When OsW2Te4 in C2/m is calculated with r2SCAN+rVV10, the bulk modulus is 103 GPa.
We ran r2SCAN on Be3V2O8 in P-4 and found that its bulk modulus is 85 GPa.